IrNiSi4 (space group R-3m) by PET-OMat-S (machine-learned potential) -> lowest optical phonon frequency at Γ (imaginary shown as negative) 86.58 cm-1
AgCu<sub>5</sub>Sn<sub>2</sub> (space group Pm) by PET-OMAD-S (machine-learned potential) -> lowest optical phonon frequency at Γ (imaginary shown as negative) 70.26 cm-1